Calculated properties

an intermediate of the gas-phase ligand exchange RhCl(CO)2 + BBr3 → RhBr(CO)2 + BBr2Cl, singlet, with both the old and the new bonds by ωB97X-D3(BJ) → separation of the boron and chlorine atoms between which the reaction forms a bond 1.92 Å, B-Cl MBO (bond formed on reaction) 0.85
the reactant complex of the gas-phase ligand exchange TiHCpCl2 + BH3 → TiH2CpCl + BH2Cl, singlet by ωB97X-D3(BJ) → separation of the boron and chlorine atoms between which the reaction forms a bond 3.42 Å, B-Cl MBO (bond formed on reaction) 0.02
intermediate of the gas-phase addition Ta((CH3)3CN)(N(CH3)2)3 + BCl3 → Ta(BCl2NC(CH3)3)(N(CH3)2)3Cl, on the singlet surface, new bonds made with the old ones still present by ωB97X-D3(BJ) → boron–chlorine distance for the bond that the reaction cleaves 1.99 Å, Mayer bond order of the reaction's scissile B–Cl bond 0.74, separation of the tantalum and chlorine atoms between which the reaction forms a bond 2.59 Å, Ta-Cl MBO (bond formed on reaction) 0.52, separation of the boron and nitrogen atoms between which the reaction forms a bond 1.50 Å, B-N MBO (bond formed on reaction) 1.03